Computed values

Within r²SCAN, a Zn atom (bonded to 3 O; 3.03 Å from the defect) at an O vacancy holding one H (charge +1; as H on metal; the missing O was bonded to 3 In; nearest metals In at 2.2 Å, In at 2.2 Å, In at 3.0 Å, Zn at 3.2 Å and In at 3.7 Å) in a-InGaZnO4 at a low density of 4.75 g/cm³ (remark: not checked against measurements; a learned potential made the glass; without the cell's charged background, about 0.2 eV higher per unit of positive charge; with the core hole its sign may differ) is found to have a ΔEB(Zn 1s, initial state) with respect to the pristine-film Zn average of 0.78 eV and an initial-state contribution to the Zn 1s binding energy shift, referenced to the same atom with no defect present of 0.21 eV.